Calculated properties

BaNi2Al5 (space group Immm) by DFT-r2SCAN → E_f -0.48 eV per atom